DFT results

According to PBEsol on r2SCAN+rVV10 geometries, perovskite-phase CaTiO$_3$ with Na occupying 2 of the Ca sites and Nb occupying 2 of the Ti sites in 8 formula units (one quasi-random cell, stress-free, space group P1, pseudocubic axes a ≤ b ≤ c) (remark: not checked against measurements) has an average titanium Born charge along a of 6.95 e, an avg. Ti Born effective charge (BEC, bb component) of 6.83 e, a mean Born effective charge Z*$_{cc}$ of Ti of 6.41 e, an average niobium Born charge along a of 7.78 e, an avg. Nb Born effective charge (BEC, bb component) of 7.71 e and a mean Born effective charge Z*$_{cc}$ of Nb of 7.69 e.
At the PBEsol on r2SCAN+rVV10 geometries level, rutile-phase TiO$_2$ containing 1 In in place of Ti and 1 Cl in place of O per 16 formula units (lowest arrangement found, stress-free, space group Cm, the ideal rutile cell's axes a ≤ b) (remark: not checked against measurements; the rutile cell can't hold a distortion that may lower it) shows an average titanium Born charge along a of 5.76 e, an avg. Ti Born effective charge (BEC, bb component) of 5.71 e, a mean Born effective charge Z*$_{cc}$ of Ti of 7.19 e, an average indium Born charge along a of 3.92 e, an avg. In Born effective charge (BEC, bb component) of 3.93 e and a mean Born effective charge Z*$_{cc}$ of In of 4.12 e.
At the PBEsol on r2SCAN+rVV10 geometries level, rutile TiO$_2$:Zn (1 Zn_Ti + 1 Zn_i per 16 f.u.) (lowest arrangement found, stress-free, space group Cm, the ideal rutile cell's axes a ≤ b) (remark: not checked against measurements; the rutile cell can't hold a distortion that may lower it) shows an average titanium Born charge along a of 5.77 e, an avg. Ti Born effective charge (BEC, bb component) of 5.88 e, a mean Born effective charge Z*$_{cc}$ of Ti of 7.14 e, an average zinc Born charge along a of 2.40 e, an avg. Zn Born effective charge (BEC, bb component) of 2.33 e and a mean Born effective charge Z*$_{cc}$ of Zn of 2.68 e.
At the PBEsol on r2SCAN+rVV10 geometries level, perovskite CaTiO3 with 4 Ba for Ca and 4 Zr for Ti in 8 formula units (one quasi-random cell, stress-free, space group P1, pseudocubic axes a ≤ b ≤ c) (remark: not checked against measurements) shows an average titanium Born charge along a of 6.14 e, an avg. Ti Born effective charge (BEC, bb component) of 5.89 e, a mean Born effective charge Z*$_{cc}$ of Ti of 5.15 e, an average zirconium Born charge along a of 6.14 e, an avg. Zr Born effective charge (BEC, bb component) of 6.13 e and a mean Born effective charge Z*$_{cc}$ of Zr of 5.82 e.
According to PBEsol on r2SCAN+rVV10 geometries, a coherent, periodic (110) multilayer of perovskite-phase BaTiO$_3$ and CaTiO$_3$ (1 and 1 cation planes in turn, stress-free, space group Amm2, pseudocubic axes a ≤ b) (remark: not checked against measurements; functionals give different forms of the perovskite cell) has an average titanium Born charge along a of 6.44 e, an avg. Ti Born effective charge (BEC, bb component) of 4.53 e, a mean Born effective charge Z*$_{cc}$ of Ti of 6.42 e, an average oxygen Born charge along a of -3.00 e, an avg. O Born effective charge (BEC, bb component) of -2.46 e and a mean Born effective charge Z*$_{cc}$ of O of -3.01 e.